When a lithium dopant on a magnesium site in GaInMgO₄ in R3m, #160 (on 1 of 4 sublattice sites) is calculated with MACE-MPA-0 (machine-learned potential), the substitutional energy is 2.70 eV.
We ran SevenNet-l3i5 (machine-learned potential) on a potassium dopant on a calcium site in dicalcium germanide (Ca₂Ge) in I4/mmm, #139 ((001)-oriented, in-plane biaxial strain of +1.5%, 1 of 16 sites doped) and found that its substitutional energy is 1.25 eV.